Calculated properties

Task: estimate the hybrid DFT (HSE06) result for monoclinic Sr5Si2N6 (C2/m).
Answer: calculated minimum direct energy gap 3.10 eV and calculated band-gap energy (incl. SOC) 3.00 eV

Task: estimate the DFT (r2SCAN) result for monoclinic PaMg2Na3Te6 (C2/m).
Answer: electronic band gap at the r2SCAN level without SOC 1.28 eV

Task: estimate the r2SCAN shifted to the HSE06 gap result for skutterudite Co2Ge3Se3.
Answer: ordinary refractive index at 589 nm 5.06 and nc(589 nm) 5.09

Q: What does r2SCAN+rVV10 give for triclinic C17H18O3S (P-1)?
A: The conduction-band effective mass at 7° from the a axis is 16 m_0 and the electron mass 16° off the [01−1] direction is 50 m_0.

Task: estimate the DFT (r2SCAN) result for orthorhombic MoNa5O4N (Cmcm).
Answer: ratio of bulk to shear moduli (K/G) 1.80, longitudinal elastic wave velocity (vl) 5.90 km/s, shear sound velocity 3.33 km/s, average speed of sound 3.70 km/s, characteristic Debye temperature Θ 461 K and κL,min 1.2 W/m·K

Q: What does r2SCAN+rVV10 give for monoclinic YTlGeSe3 (P21/m)?
A: The volume per atom is 28.7 Å3/atom.

Task: estimate the r2SCAN+rVV10 result for tetragonal La4PS3 (I4/mmm).
Answer: unscreened Drude plasma frequency ħω_p 4.97 eV, minimum unscreened ħω_p over polarizations 4.69 eV, energy of the lowest plasmon mode 1.92 eV, transparency bandwidth above the plasmon resonance 0.00 eV, αs (opaque sample) 47 % and daylight transmittance of a 10 nm film 79 %

Task: estimate the hybrid DFT (HSE06) result for monoclinic VHgBr2 (P2/c).
Answer: largest magnitude of the magnetisation integrated over one V-centred atomic sphere 2.56 Bohr magnetons

Task: estimate the r2SCAN+rVV10 result for orthorhombic SnMgBa2Te5 (Cmc21).
Answer: nearest-neighbour bond length d(Sn–Te) 2.75 angstrom, nearest-neighbour bond length d(Mg–Te) 2.77 angstrom and nearest-neighbour bond length d(Ba–Te) 3.40 angstrom

Task: estimate the DFT (r2SCAN) result for orthorhombic PtRh5Ta2 (Pbam).
Answer: average interband dielectric loss factor ε″ over the 800–2500 nm band 27

Q: What does r2SCAN+rVV10 give for trigonal Bi2Y3S (P-3m1)?
A: The bulk modulus is 70 GPa.

Q: What does r2SCAN+U give for triclinic PaFeTlO5 (P-1)?
A: The E(VB) − E(VB−1) in the spin channel of the valence-band maximum is 0.74 eV.

Task: estimate the r2SCAN + spin-orbit coupling result for C15H11NO2S6 (P-1).
Answer: magnitude of the valence-band spin splitting 0.00 meV, linear-in-k valence-band spin-splitting parameter 0.00 eV Å, spin splitting ΔCB 0.00 meV and spin-splitting parameter α of the conduction band 0.00 eV Å

Q: What does DFT (r2SCAN) give for rhombohedral Zr4YLa3O14 (R-3m)?
A: The ΔEf is -3.79 eV per atom.

Task: estimate the DFT (r2SCAN) result for tetragonal Pt4BaSi4 (I4/m).
Answer: bulk modulus 133 GPa

Q: What does r2SCAN + spin-orbit coupling give for tetragonal PdNi15Ge4 (P4/mmm)?
A: The orbital moment per Pd atom (M ∥ c) is 0.034 Bohr magnetons and the orbital moment of Pd for a-axis magnetisation is 0.037 Bohr magnetons.

Q: What does hybrid DFT (HSE06) give for triclinic CuKSbCl6 (P1)?
A: The calculated VBM–CBM gap is 2.40 eV.

Task: estimate the r2SCAN shifted to the HSE06 gap result for tetragonal InHgLiF6 (P42nm).
Answer: direct absorption edge (α = 1 μm⁻¹) 5.04 eV, calculated blueshift of the absorption onset from the bandgap 0.68 eV, direct absorption edge (α = 10 μm⁻¹) 6.13 eV, α_direct at λ = 589 nm 0.00 per μm and ideal solar conversion efficiency of a 0.5 micron thick PV cell without phonon-assisted absorption 0.0 %

Task: estimate the DFT (r2SCAN) result for orthorhombic IrScB4 (Pbam).
Answer: G 142 GPa, elastic modulus (E) 359 GPa, Poisson's ratio 0.26, density 8.12 g/cc, K 248 GPa and universal anisotropy factor AU 0.47

Task: estimate the DFT (r2SCAN) result for CaAu6In5 (C2/m).
Answer: ΔEf -0.34 eV per atom

Task: estimate the r2SCAN+rVV10 result for monoclinic NpBrCl2 (Cc).
Answer: saturation magnetization 0.35 T

Q: What does r2SCAN+rVV10 give for triclinic C20H20AsF6O4S12 (P-1)?
A: The As-site Vzz is -1.28 ×10²¹ V/m², the EFG asymmetry parameter η at the As site is 0.51, the unsigned quadrupole coupling constant (QCC) of As is 9.63 MHz and the highest nuclear quadrupole resonance frequency of arsenic is 5.02 MHz.

Task: estimate the r2SCAN+rVV10 result for monoclinic Mg4SiTe6 (Cc).
Answer: E_above_hull 26 meV atom⁻¹, energy of cohesion 3.21 eV per atom, density 4.24 g/cc and DFT+SOC formation energy -0.740 eV per atom

Task: estimate the r2SCAN+U result for trigonal RuCoBaO6 (P312).
Answer: Ba-site Vzz -5.86 ×10²¹ V/m², EFG asymmetry parameter η at the Ba site 0.00, unsigned quadrupole coupling constant (QCC) of Ba 33.4 MHz, highest nuclear quadrupole resonance frequency of barium 16.7 MHz, Co-site Vzz 1.25 ×10²¹ V/m² and EFG asymmetry parameter η at the Co site 0.00